DFT results

formula  symmetry  case  lab value  theory  remark  result
trigonal CdKSbCl₆  P312  neutral K self-interstitial, periodic cell with 27 atoms  -  N12-SX  -  calculated widest gap near the Fermi level 2.654 eV; calculated gap between filled and empty levels 1.722 eV; net spin moment of the cell 1 μB; largest spin moment on one atom 0.592 μB
monoclinic Sn₃AuSb  P2₁/c  (010) facet, 4.5 Å thick  -  rev-vdW-DF2  doubtful  density of states within about 0.2 eV of the Fermi level 0.340 states/eV per atom
monoclinic Zn₅HgS₃Se₃  Pm  neutral Hg-on-S antisite (next to 4 Zn), periodic cell with 24 atoms  -  LDA  -  calculated widest gap near the Fermi level 0.770 eV; calculated gap between filled and empty levels 0.000 eV
trigonal Mg₂SrP₂O₈  P3̄  (101̄1) facet, 3.9 Å thick  -  PBEsol  -  ionization potential 6.6 eV
BaHfAs2O8  P-3  Ge substituting for As, 1 in 6  -  HSE06  -  calculated widest gap near the Fermi level 4.522 eV; calculated gap between filled and empty levels 1.432 eV; net spin moment of the cell 1 μB; largest spin moment on one atom 0.688 μB
rhombohedral InAu₃Mg₄  R3̄m  -  -  SG4  doubtful: it includes the strain energy of another functional's geometry  formation energy -0.4 eV/atom
BaTa2O6  P-31m  (11-20) surface, 10.7 Å film  bulk BaTa2O6 (tetragonal, P4/mbm): band gap = 3.8 eV  r2SCAN  -  calculated smallest direct gap 4.534 eV
CdIn4Sb4S  R3m  (11-20) surface, 6.8 Å film  -  PBEsol  -  electron affinity 4.4 eV
trigonal TiTa₂Ba₃O₉  P3̄m1  -  -  r2SCAN  -  density of states within about 0.4 eV of the Fermi level 0.252 states/eV per atom
PtAg2  P-3m1  (10-11) surface, 9.2 Å film  -  r2SCAN  -  surface energy 1.5 J/m2
orthorhombic CuAgLa₂  Pmn2₁  (100) facet, 9.4 Å thick  -  HSE06  doubtful: it includes the strain energy of another functional's geometry  surface energy 0.9 J/m2
hexagonal AlCu₃Ti₂  P6₃/mmc  substitutional Sn on the Al site, 1 of 6 replaced  -  r2SCAN  -  density of states within about 0.4 eV of the Fermi level 0.599 states/eV per atom; spin polarisation near the Fermi level 11.28 %; net spin moment of the cell 18.04 μB; largest spin moment on one atom 1.220 μB
rhombohedral Cd₃Mg₂Se₃Te₂  R3m  -  -  r2SCAN  -  electron effective mass 0.13 m_e
Cs2NiP2S6  P21/c  neutral P vacancy, 44-atom cell, from the pure elements  -  HSE06  -  formation energy 3.1 eV
monoclinic ordered Rb₀.₄Na₀.₆Br  C2/m  -  -  PBEsol  -  volume 32 Å³/atom
rhombohedral Co₉WTi₂  R3m  -  -  r2SCAN  -  density of states within about 0.4 eV of the Fermi level 0.979 states/eV per atom
Y9Al3N2  P-3m1  neutral N interstitial, 28-atom cell  -  r2SCAN  -  largest shift of a host atom 0.058 Å
monoclinic SnHgAg₂SSe₃  Cm  -  -  vdW-DF3-opt1  -  calculated gap between filled and empty levels 0.000 eV
La2IrGe3  P6/mmm  Pd substituting for Ir, 1 in 4  -  r2SCAN  -  lattice constant a 8.560 Å; lattice constant c 4.353 Å; mean distance from the doped site to its 3 nearest neighbours 2.468 Å; change in volume per atom 0.244 %
orthorhombic ytterbium fluoride  -  -  -  HSEsol  4f levels left out  calculated gap between filled and empty levels 9.789 eV
rhombohedral GaInAg₂Ca₄  R3̄m  substitutional Hg on the Ga site, 1 of 4 replaced  -  r2SCAN  -  density of states within about 0.4 eV of the Fermi level 0.587 states/eV per atom
L12 Ni₃Ge  -  substitutional Ag on the Ge site, 1 of 8 replaced  -  r2SCAN  -  density of states within about 0.4 eV of the Fermi level 0.689 states/eV per atom; spin polarisation near the Fermi level -31.97 %; net spin moment of the cell 4.141 μB; largest spin moment on one atom 0.200 μB
tetragonal In₂CuAu₉  P4/mmm  substitutional Hg on the Au site (site 3 of 4), 1 of 18 replaced  -  HISS  -  density of states within about 0.4 eV of the Fermi level 0.254 states/eV per atom
trigonal Al₄Zr₈CN₃  P3̄m1  substitutional F on the N site (site 2 of 2), 1 of 9 replaced  -  PBEsol  -  substitution energy 1.3 eV